La₃Mg₂Pd₆ in Im-3m, cubic / DFT-r2SCAN / logarithmic derivative of the magnetic moment with respect to volume: -3.45 / B: 73.1 GPa
RbUSeS in R3m, rhombohedral / r2SCAN+rVV10 / CIE L*: 41 / CIELAB a*: 1 / CIE b*: -10 / chroma in the CIE L*a*b* colour space: 10
Zr₂Fe₁₅Al₂ in R-3m, rhombohedral / DFT-r2SCAN / magnetic moment at the Zr site: -0.65 Bohr magnetons / magnetic moment at the Al site: -0.11 Bohr magnetons
CeTe3 in Cmcm / r2SCAN+rVV10 / unsigned on-site spin magnetic moment (Ce, w/ SOC): 0.86 Bohr magnetons / net spin moment with SOC: 0.84 μB per formula unit
InAsSe in Pnma, orthorhombic / r2SCAN+rVV10 / electron effective mass: 0.21 mₑ
Ti₂Se₂S in R-3m, rhombohedral / r2SCAN+rVV10 / mean net atomic charge of Ti from Bader analysis: 1.61 e / mean net atomic charge of Se from Bader analysis: -0.85 e / mean net atomic charge of S from Bader analysis: -1.53 e
CoAu₂Sn₄ in C2/m, monoclinic / DFT-r2SCAN / elastic constant C11: 151 GPa / elastic constant C12: 37.5 GPa / elastic constant C13: 49.9 GPa / elastic constant C22: 127 GPa / elastic constant C23: 80.6 GPa / elastic constant C33: 116 GPa
TlAg2InBr6 in R3 / r2SCAN+rVV10 / cell volume per atom: 29.7 Å^3/atom
BaNiRuO₆ in C2, monoclinic / r2SCAN+U / electron effective mass: 3.80 mₑ
ordered W₀.₅Mo₀.₅Cr in Fm-3m, cubic / DFT-r2SCAN / average volume of tungsten atoms by Bader partitioning: 17.3 Å3 / average volume of molybdenum atoms by Bader partitioning: 15.3 Å3 / average volume of chromium atoms by Bader partitioning: 11.0 Å3
LaRuBN in P4/nmm, tetragonal / DFT-r2SCAN / absorption cross section per unit volume of a small sphere in water from 400 to 700 nm: 25 μm²/μm³ / absorption cross section per unit volume of a small sphere in water from 700 to 1350 nm: 5.0 μm²/μm³
TlPmGeS₄ in P2₁/m, monoclinic / DFT-HSE06 (remark: 4f levels left out) / computed bandgap: 2.85 eV
HfP₂S₇ in Fddd, orthorhombic / r2SCAN+rVV10 shifted to the HSE06 gap / lowest photon energy with direct absorption coefficient α_dir ≥ 1 μm⁻¹: 2.84 eV / computed energy difference ΔE (absorption onset minus band gap): 0.16 eV / lowest photon energy with direct absorption coefficient α_dir ≥ 10 μm⁻¹: 3.74 eV / α at 589 nm (direct transitions only): 0.00 per μm / ideal solar cell efficiency for a 0.5 μm thick absorber with direct absorption only: 6.4 %
La8GeP5 in I-4 / r2SCAN+rVV10 / average volume of lanthanum atoms by Bader partitioning: 23.5 Å3 / average volume of germanium atoms by Bader partitioning: 32.6 Å3 / average volume of phosphorus atoms by Bader partitioning: 29.8 Å3
ordered YIn₀.₅Ga₀.₅ in P4/mmm, tetragonal / DFT-r2SCAN / Vzz(Y): 0.13 ×10²¹ V/m² / EFG asymmetry parameter η at the Y site: 0.00 / Vzz(In): -8.16 ×10²¹ V/m² / EFG asymmetry parameter η at the In site: 0.00 / In NQCC (absolute value): 152 MHz / highest In NQR frequency: 25.4 MHz
CsK₂Mn(PO₄)₂ in C2/m, monoclinic / r2SCAN+U / ΔEf: -2.46 eV per atom
ZrRu4Zn2Ge in P4/mmm / DFT-r2SCAN / reflectivity for light of wavelength 450 nm: 45 % / reflectivity for light of wavelength 550 nm: 42 % / reflectivity for light of wavelength 633 nm: 45 % / reflectivity for light of wavelength 650 nm: 46 %
Cs₄Y₂O₄(O₂) in C2/m, monoclinic / DFT-r2SCAN / cell volume per atom: 21.5 Å^3/atom
TlSn₂VF₈ in P-1, triclinic / r2SCAN+U / average volume of thallium atoms by Bader partitioning: 30.2 Å3 / average volume of tin atoms by Bader partitioning: 21.3 Å3 / average volume of vanadium atoms by Bader partitioning: 8.0 Å3 / average volume of fluorine atoms by Bader partitioning: 14.5 Å3
Ba₄P₂O in Cmce, orthorhombic / DFT-HSE06 / computed direct band gap: 1.59 eV / computed electronic band gap Eg with SOC included: 1.59 eV
TaZn in P4/mmm / DFT-r2SCAN / unscreened plasma energy of the conduction electrons: 3.90 eV / smallest eigenvalue of the unscreened plasma frequency tensor: 3.38 eV / lowest bulk plasmon energy: 18.62 eV / solar-weighted absorptance of an optically thick sample: 45 % / daylight transmission at 10 nm thickness: 23 % / hyperbolic spectral bandwidth Δ(ħω): 0.00 eV
C₇H₅ONS in P2₁, monoclinic / r2SCAN+rVV10 / effective mass of electrons at an angle of 3° to the crystallographic a axis: 3.4 mₑ / b-axis electron effective mass: 7.1 mₑ / electron effective mass me* at 3° from the (001) normal: 7.8 mₑ
ScVRu in Cmcm / DFT-r2SCAN / density of electronic states at εF: 0.64 per eV per atom
GaS in Pnnm / DFT-r2SCAN / average volume of gallium atoms by Bader partitioning: 16.6 Å3 / average volume of sulfur atoms by Bader partitioning: 29.1 Å3
SrAg₂(CO₃)₂ in P-3, trigonal / r2SCAN+rVV10 / Vzz(Ag): 16.7 ×10²¹ V/m² / EFG asymmetry parameter η at the Ag site: 0.00 / Vzz(Sr): -1.16 ×10²¹ V/m² / EFG asymmetry parameter η at the Sr site: 0.00 / Sr NQCC (absolute value): 8.54 MHz / highest Sr NQR frequency: 1.42 MHz
TaVMo₆ in P4/mmm, tetragonal / DFT-r2SCAN / real part of the relative permittivity at 633 nm: -0.21 / imaginary part of the dielectric function at 633 nm: 29
La₃Ru₂Si₄ in C2/m, monoclinic / DFT-r2SCAN / resistivity–mean free path product along the worst axis: 37.2 ×10⁻¹⁶ Ω m²
CuIn2F8 in C2/m / r2SCAN shifted to the HSE06 gap / refractive index for 589 nm light polarised parallel to the b-axis: 1.50 / n(589 nm) nearly ⊥ ab: 1.50 / refractive index at 589 nm in a direction 7° from the a axis: 1.53
Ba₄YNp₃O₁₂ in C2/m, monoclinic / r2SCAN shifted to the HSE06 gap / computed energy difference ΔE (absorption onset minus band gap): 0.11 eV / lowest photon energy with direct absorption coefficient α_dir ≥ 10 μm⁻¹: 2.57 eV / α at 589 nm (direct transitions only): 0.00 per μm / ideal solar cell efficiency for a 0.5 μm thick absorber with direct absorption only: 11.1 %
ferric vanadate-IV / r2SCAN+U / electron DOS effective mass: 4.4 mₑ / effective density of states in the conduction band at 300 K: 2.3e+20 cm^-3 / spacing of the two lowest conduction bands in the spin channel of the CBM: 0.04 eV / hole effective mass mp*: 1.9 mₑ / valence band DOS mass: 3.0 mₑ / effective valence band density of states (300 K): 1.3e+20 cm^-3
BaAgInF₆ in P312, trigonal / DFT-r2SCAN / electron effective mass: 0.59 mₑ
LiBiNpS₄ in Imma, orthorhombic / r2SCAN+rVV10 / b-axis electron effective mass: 5.4 mₑ / effective mass of electrons along the crystallographic c axis: 12 mₑ / electron effective mass along a: 24 mₑ